HSE06 hybrid DFT gives the (1 0 0) surface plane of cobalt phosphoselenide (CoPSe) [P21/c] (5.5 Å film) a calculated VBM–CBM gap of 0.76 eV.
HSE03 gives a Cs2CaCl2I2(1 0 0) slab [I4/mmm] (5.4 Å film) a calculated VBM–CBM gap of 4.76 eV.
r2SCAN meta-GGA predicts that a Hf2N2O(1 0 0) slab [C2/m] (17.7 Å film) has a calculated VBM–CBM gap of 2.36 eV.
HSE12 gives a KFeAgF6(1 0 0) slab [C2] (5.9 Å film) a calculated VBM–CBM gap of 3.76 eV.
HSE03 predicts that Zr4Ru [R-3m] has a calculated VBM–CBM gap of 0.00 eV.
HSE06 hybrid DFT gives a D019 Co3Pt(0001) slab (6.1 Å film) a calculated VBM–CBM gap of 0.00 eV.
DFT (PBEsol) predicts that a Pd8Si2S(1 1 0) slab [C2/m] (11.5 Å film) has a calculated VBM–CBM gap of 0.00 eV.
r2SCAN+SOC predicts that an YSc2Pd4Zn(11-20) slab [R-3m] (4.6 Å film) has a calculated VBM–CBM gap of 0.00 eV.
N12-SX gives a thin (110)-oriented layer of HgZnS2 (about 8 Å thick (on the ordered crystal's own axes)) a calculated VBM–CBM gap of 2.52 eV.
HSE06 hybrid DFT predicts that a thin (10-10)-oriented layer of Cs2CaCdI6 (about 7 Å thick) has a calculated VBM–CBM gap of 3.71 eV.
DFT (PBEsol) gives AgAuCuSn [P3m1] a calculated VBM–CBM gap of 0.00 eV.
r2SCAN meta-GGA gives a CrRh3(1 1 1) slab [Pm-3m] (4.3 Å film) (remark: doubtful) a calculated VBM–CBM gap of 0.00 eV.
HISS gives an YHf2Zr3N6(1 0 0) slab [C2/m] (20.6 Å film) a calculated VBM–CBM gap of 0.00 eV.
HISS gives a NbMnFeAl(1 1 0) slab [F-43m] (6.2 Å film) a calculated VBM–CBM gap of 0.00 eV.
HSEsol gives ZnCd2Hg4STe6 [Cm] a calculated VBM–CBM gap of 0.49 eV.
PBEsol+D3(BJ) gives a sheet of AgGaP2S6 [C2] (1 layer) a calculated VBM–CBM gap of 1.39 eV.
optB88-vdW predicts that K2Ir2TeSe3 [Cm] has a calculated VBM–CBM gap of 0.89 eV.
HSE06 hybrid DFT predicts that a sheet of CoTeS [P3m1] (4 layers) has a calculated VBM–CBM gap of 0.00 eV.
HSEsol predicts that a 2D sheet of SbGaTe3 [P21/m] (1 layer) has a calculated VBM–CBM gap of 0.66 eV.
HSE06 hybrid DFT gives NbNiAl2 [I-4m2] a calculated VBM–CBM gap of 0.00 eV.
r2SCAN+rVV10 gives a BaO6Cl2(0 1 0) slab [Fdd2] (13.3 Å film) a calculated VBM–CBM gap of 5.89 eV.
HSEsol gives the (010) surface of BeHg4Te5 [Cm] (4.5 Å film) a calculated VBM–CBM gap of 2.14 eV.
HSE03 predicts that a BeCdO2(1 1 0) slab [I-42d] (9.8 Å film) has a calculated VBM–CBM gap of 2.89 eV.
PBEsol+DMFT gives a thin (001)-oriented layer of Cr2TeO6 (about 9 Å thick, with S for the outermost O) a calculated VBM–CBM gap of 0.00 eV.